Computed values

formula; case; theory; remark; attractive force drawing O back to the surface after 45.57 fs [eV/Å]; attractive force drawing O back to the surface after 53.79 fs [eV/Å]
bare tetragonal SrTiO3(001), SrO-ended; recoil ejection of O from the surface, kick along the outward normal to the O atom, which has 1 O-Ti and 4 O-Sr bonds to the surface and is outermost, 1.21 nm² cell at 0 K, one trajectory after a recoil of 10.05 eV; r²SCAN molecular dynamics; the fragment may still share charge with the slab where its flight was stopped; 0.85; 0.64